{"compound": "the second transition state in the aqueous cleavage of the Si-H bond of Si(OH)3-H by HF2⁻ with NH4⁺", "system": "3 further explicit waters, etchant at 1 mol/L, its parts already together, associative path; at this point: Si-H breaks and H transfer", "method": "ωB97M-V/SMD//B3LYP-D4", "Si-H Wiberg bond order (bond to the leaving group)": 0.31, "intrinsic atomic orbital charge on the central Si [e]": 1.86, "intrinsic atomic orbital charge on the leaving H [e]": -0.28}
{"compound": "the first transition state in the aqueous oxidation of the Si-H bond of Si(OSiH3)(SiH3)2-H (a cluster model of silicon's native oxide) by peracetic acid with HF", "system": "3 further explicit waters, etchant at 1 mol/L, its parts already together, multistep oxidation; at this point: Si-O forms and 3 H transfers", "method": "ωB97M-V/SMD//B3LYP-D4", "Si-H Wiberg bond order (bond to the leaving group)": 0.79, "intrinsic atomic orbital charge on the central Si [e]": 0.69, "intrinsic atomic orbital charge on the leaving H [e]": -0.24, "Si-O Wiberg bond order (forming bond)": 0.24}